PBEsol gives a neutral P vacancy in InGaAl2P4 in I-42m (40-atom cell, from the pure elements) an E_form of 3.50 eV.
HSE06 gives an Ir(Ga)^{0} center (10-fold site) in ScIr2Ga4 in R-3m, #166 (49-atom cell, from the pure elements) (remark: doubtful: it includes the strain energy of another functional's geometry) an E_form of 0.88 eV.
HSE06 gives an As(Al)^{0} center (site 2 of 2) in ordered In0.375Ga0.25Al0.375As in P222, #16 (32-atom cell, from the pure elements) (remark: doubtful: it includes the strain energy of another functional's geometry) an E_form of 2.77 eV.
PBEsol gives a V(Pt)^{0} center (site 3 of 5) in Mn3Pt12Sn in P4/mmm, #123 (32-atom cell, from the pure elements) an E_form of 2.02 eV.
PBEsol predicts that a neutral Fe-on-Al antisite (12-fold site) in ZrFe4Al8 in I4/mmm (26-atom cell, from the pure elements) has an E_form of 0.44 eV.
rVV10 predicts that a neutral I vacancy in NbVI6 in P-31m (24-atom cell, from the pure elements) has an E_form of 2.36 eV.
PET-OMat-S (machine-learned potential) predicts that a V(Pt)^{0} center (next to 4 Pd and 8 Pt) in Pt6PdSn in P4/mmm, #123 (32-atom cell, from the pure elements) has an E_form of 1.53 eV.
MACE-MPA-0 (machine-learned potential) predicts that a neutral Hf interstitial in Hf3TaSe8 in P-3m1 (36-atom cell, from the pure elements) (remark: doubtful: it includes the strain energy of another functional's geometry) has an E_form of -1.63 eV.
PBEsol gives a neutral Al-on-Mg antisite in MgAu2ZnAl in P3m1 (30-atom cell, from the pure elements) an E_form of 0.35 eV.
LDA predicts that a Li(i)^{0} center in YF3 in P-3c1, #165 (24-atom cell, F-rich) has an E_form of 2.29 eV.
LDA predicts that a V(Ge)^{0} center (3-fold site) in Ge2SbS3 in P-1, #2 (36-atom cell, from the pure elements) (remark: doubtful: it includes the strain energy of another functional's geometry) has an E_form of 1.17 eV.
HSE06 predicts that a V(O)^{0} center (site 2 of 4) in MgCu2P2O8 in C2, #5 (52-atom cell, from the pure elements) (remark: doubtful: it includes the strain energy of another functional's geometry) has an E_form of 4.11 eV.
HSE06 gives a neutral N-on-C antisite in VW4CN4 in P3m1 (40-atom cell, from the pure elements) (remark: doubtful: it includes the strain energy of another functional's geometry) an E_form of 0.28 eV.
r²SCAN gives a V(Nb)^{0} center (16-fold site) in NbCo in P63/mmc, #194 (36-atom cell, Nb-rich) an E_form of 2.72 eV.
r²SCAN predicts that a V(O)^{0} center (next to 4 Bi) in BaBi4O6Cl2 in I4/mmm, #139 (26-atom cell, from the pure elements) (remark: doubtful: it includes the strain energy of another functional's geometry) has an E_form of 3.96 eV.
PBEsol predicts that a V(Ni)^{0} center (next to 6 Fe and 6 Ni) in Fe2Ni7 in P-31m, #162 (27-atom cell, Ni-rich) has an E_form of 2.01 eV.
PBEsol predicts that a V(Hf)^{0} center in Hf2RuZn in P4/mmm, #123 (32-atom cell, from the pure elements) has an E_form of 2.75 eV.
PBEsol predicts that a V(O)^{0} center (3-fold site) in Al2O3 in Cm, #8 (30-atom cell, O-rich) has an E_form of 6.69 eV.
r²SCAN gives a V(Zn)^{0} center in MgZn2O3 in P-3m1, #164 (24-atom cell, from the pure elements) an E_form of 5.25 eV.
PBEsol predicts that a Pt(Ge)^{0} center (site 2 of 3) in Ca2NbPt3Ge4 in P-4m2, #115 (30-atom cell, from the pure elements) has an E_form of 0.70 eV.
SCAN+rVV10 gives a Li(i)^{0} center in ordered Mg0.25Zn0.75S0.25Se0.75 in P3m1, #156 (32-atom cell, from the pure elements) (remark: doubtful: it includes the strain energy of another functional's geometry) an E_form of 0.71 eV.
PBEsol gives a B(i)^{0} center in CoAl3 in Cmcm, #63 (24-atom cell, Al-rich) an E_form of 2.11 eV.
SevenNet-0 (machine-learned potential) gives a V(O)^{0} center (site 3 of 8) in BiTeO4 in Cc, #9 (24-atom cell, from the pure elements) an E_form of 1.72 eV.
LDA predicts that a V(Ni)^{0} center (5-fold site) in Ca2Ni3CuGa4 in P-4m2, #115 (30-atom cell, from the pure elements) (remark: doubtful: it includes the strain energy of another functional's geometry) has an E_form of 0.86 eV.